Simulation summary

At the GGA-PBEsol level, SrVO3 [R-3m] shows an average DOS within approximately ±0.4 eV of the Fermi level of 0.334 states/eV per atom.

According to r²SCAN, CaPd4Sn2 [I4/mcm] has an average DOS within approximately ±0.4 eV of the Fermi level of 0.380 states/eV per atom.

According to r²SCAN, monoclinic Cu2HfS3 [P2_1/m] has a V/N of 19.0 A^3/atom.

At the r²SCAN level, a (100) film of Ta5Ga3 (about 10 Å thick, with Al for the outermost Ga) shows a computed bandgap energy of 0.00 eV.